Calculated properties

Calculations on Co-site Pt in hexagonal Zr₂Co₃Al (P6₃/mmc) (16.7% Pt) with DFT-PBEsol (remark: doubtful: the average over energy may be far from the value at the Fermi level itself, and can even change the other way) yield a near-Fermi-level density of states (DOS, window half-width ≈ 0.4 eV) of 0.953 states/eV per atom.
Calculations on orthorhombic Co₃Si(100) surface (Pmmn) (4.0 Å film) with HSEsol (remark: doubtful) yield a WF of 4.62 eV.